Computed values

When Pb2ZrNbO6 (lead zirconium niobium oxide) (R3m) is calculated with SevenNet-0 (machine-learned potential), the energy relative to the Fm-3m structure is -8.32 meV/atom. We ran PBE+D3(BJ) on ZrS2 (P63/mmc) and found that its energy relative to the Fm-3m structure is -41.76 meV/atom. We ran SevenNet-0+D3(BJ) (machine-learned potential) on BaSrZr2O6 (Amm2) and found that its energy relative to the Fm-3m structure is -3.88 meV/atom. We ran revPBE+D3 on dicopper telluride (I4_1/amd) (remark: doubtful: it includes the strain energy of another functional's geometry) and found that its energy relative to the Fm-3m structure is -116.1 meV/atom.